Simulation summary

When Cs₂LuScTe₄ in R-3m (superlattice period 1 + 1) is calculated with GGA-PBEsol, the directionally averaged hole effective mass (harmonic mean) is 0.288 m0.
When InGaSe₃ in R3m is calculated with r²SCAN, the directionally averaged hole effective mass (harmonic mean) is 0.699 m0.
When RbKCu2C4 in Pmmm (2 + 2 superlattice) is calculated with GGA-PBEsol (remark: doubtful), the directionally averaged hole effective mass (harmonic mean) is 1.334 m0.
When Na4SiGeO6 in Cm (2 + 2 superlattice) is calculated with r²SCAN+rVV10 (remark: doubtful), the directionally averaged hole effective mass (harmonic mean) is 4.816 m0.
When lithium metathioborate in I-42d is calculated with GGA-PBEsol, the directionally averaged hole effective mass (harmonic mean) is 0.476 m0, the G_VRH is 37.48 GPa, the Young's modulus (Voigt–Reuss–Hill average) is 96.04 GPa, the elastic stiffness constant C11 is 138.6 GPa, the elastic stiffness constant C12 is 33.10 GPa and the elastic stiffness constant C13 is 60.03 GPa.
When ordered Hf₀.₅Ti₀.₅GeO₄ in I-4 (superlattice period 1 + 1) is calculated with MS2 (remark: doubtful), the directionally averaged hole effective mass (harmonic mean) is 1.532 m0.
When Rb₂AgAuC₄ in P-4m2 (superlattice period 2 + 2) is calculated with HSE, the directionally averaged hole effective mass (harmonic mean) is 0.857 m0.
When SrCu2O2 in I41/amd is calculated with vdW-DF-C09, the directionally averaged hole effective mass (harmonic mean) is 0.745 m0.
We ran mTASK on Al₂SeSCl₂ in Pm and found that its directionally averaged hole effective mass (harmonic mean) is 0.889 m0 and its 50th-percentile optical transition energy is 10.29 eV.
We ran GLLB-SC on ordered Si₀.₅Ge₀.₅SeS in P1 (superlattice period 1 + 1) (remark: doubtful) and found that its directionally averaged hole effective mass (harmonic mean) is 0.645 m0.
When Zn4SSe3 in I-42m is calculated with r²SCAN, the directionally averaged hole effective mass (harmonic mean) is 0.309 m0.
When RbZnAs in P6₃/mmc is calculated with GGA-PBEsol (remark: doubtful: the gap is so narrow that the bands may be inverted), the directionally averaged hole effective mass (harmonic mean) is 0.065 m0.
We ran GGA-PBEsol on indium orthoniobate in Cmcm and found that its directionally averaged hole effective mass (harmonic mean) is 1.370 m0.
When Rh₂BiSbS₂ in P2₁ (superlattice period 2 + 2) is calculated with vdW-DF2, the directionally averaged hole effective mass (harmonic mean) is 0.384 m0.
When Al2SbAs in P-421m (2 + 2 superlattice) is calculated with r²SCAN, the directionally averaged hole effective mass (harmonic mean) is 0.424 m0 and the 50th-percentile optical transition energy is 4.327 eV.
We ran SCAN+rVV10 on MgMnMo₂O₈ in P-1 (superlattice period 2 + 2) (remark: not the ground state; doubtful) and found that its directionally averaged hole effective mass (harmonic mean) is 4.244 m0.